{"formula": "alpha-AgF₂", "sg": "#61", "case": "two-dimensional structure, 1-layer slab", "xc": "PBE+D3(BJ)", "energy of cleavage [J m⁻²]": 0.54}
{"formula": "Mg4SnPbP4", "sg": "I-42m", "xc": "r2SCAN meta-GGA", "mean density of states in a window of roughly ±0.4 eV centred on EF [states/eV per atom]": 0.344, "Γ-point frequency of the computational cell's topmost phonon branch [cm^-1]": 271.6}
{"formula": "trigonal NbLiO₃", "measured": "smallest direct gap 4.0 eV (single crystal, 298 K, direct transition)", "xc": "HSE06@PBE", "calculated minimum direct band gap [eV]": 5.484}
{"formula": "orthorhombic NbCrSe₄", "sg": "#31", "xc": "rev-vdW-DF2", "enthalpy of formation [eV atom⁻¹]": -0.64}
{"formula": "orthorhombic ordered ZrSi₀.₅Ge₀.₅", "sg": "#31", "xc": "PET-MAD-S 1.6 (machine-learned potential)", "enthalpy of formation [eV atom⁻¹]": -0.93}
{"formula": "hexagonal ordered W₀.₅Mo₀.₅Se₂", "sg": "#187", "case": "neutral Mo on the Se site (next to 3 W), simulation box of 24 atoms", "xc": "optB88-vdW", "net magnetic moment of the simulation cell (spin only) [Bohr magnetons]": 2, "largest on-site spin moment [Bohr magnetons]": 1.687}
{"formula": "MoSi2-type AlAu₂", "case": "(001) surface, 8.8 Å thick", "xc": "EAM (force field)", "surface energy γ [J m⁻²]": 1.40}
{"formula": "trigonal Cd₂AsCl", "sg": "#156", "case": "(11-20) surface, 9.0 Å thick", "xc": "DFT (PBE)", "EA [eV]": 4.36}